Pb3Ti2SnO9 (space group P4mm), +2% biaxial strain in the (100) plane, other dimensions held | GGA-PBEsol | energy relative to the unstrained cell: 6.971 meV/atom | mean in-plane stress, positive in tension: 4.472 GPa
Cd2GeSiO6 (space group #146), ε = +2.4% along [0001], all other strain components zero | PET-OMat-S (machine-learned potential) | energy relative to the unstrained cell: 4.177 meV/atom | uniaxial stress, positive in tension: 4.816 GPa
SnSi7Ge8 (space group #8), biaxial ε_∥ = -2.4%, (100) plane | GGA-PBE (remark: doubtful) | energy relative to the unstrained cell: 14.89 meV/atom
NiAs-type MoN (space group P63/mmc), +2.25% biaxial strain in the (10-10) plane | SevenNet-l3i5 (machine-learned potential) | energy relative to the unstrained cell: 18.73 meV/atom | mean in-plane stress, positive in tension: 12.92 GPa
W3MoGeSi7 (space group Amm2), -1.5% biaxial strain in the (010) plane | PET-OMat-S (machine-learned potential) | energy relative to the unstrained cell: 8.918 meV/atom | mean in-plane stress, positive in tension: -7.013 GPa
wurtzite copper(I) chloride (space group #186), biaxial ε_∥ = -1%, (0001) plane | SevenNet-l3i5 (machine-learned potential) | energy relative to the unstrained cell: 0.763 meV/atom | mean in-plane stress, positive in tension: -0.613 GPa
HfZr3S2Se6 (space group Pm), +3% uniaxial strain along [010] | SevenNet-0+D3(BJ) (machine-learned potential) | energy relative to the unstrained cell: 5.213 meV/atom | uniaxial stress, positive in tension: 2.313 GPa
CdZnS2 (space group #156), -3% biaxial strain parallel to (11-20), zero out-of-plane strain | GGA-PBEsol | energy relative to the unstrained cell: 21.83 meV/atom | mean in-plane stress, positive in tension: -5.307 GPa
gamma-silicon nitride, +1.5% biaxial strain parallel to (001), zero out-of-plane strain | r2SCAN meta-GGA | energy relative to the unstrained cell: 8.516 meV/atom | mean in-plane stress, positive in tension: 10.65 GPa
HfWN2 (space group #187), biaxial ε_∥ = -2.4%, (0001) plane | SevenNet-0 (machine-learned potential) | energy relative to the unstrained cell: 26.16 meV/atom | mean in-plane stress, positive in tension: -19.58 GPa
chalcopyrite AgAlSe2 (space group I-42d), -1.5% biaxial strain in the (100) plane | GGA-PBE | energy relative to the unstrained cell: 2.009 meV/atom | mean in-plane stress, positive in tension: -0.853 GPa
ScCu2InO4 (space group #12), biaxial ε_∥ = +1.2%, (100) plane | SevenNet-0 (machine-learned potential) | energy relative to the unstrained cell: 2.304 meV/atom | mean in-plane stress, positive in tension: 2.213 GPa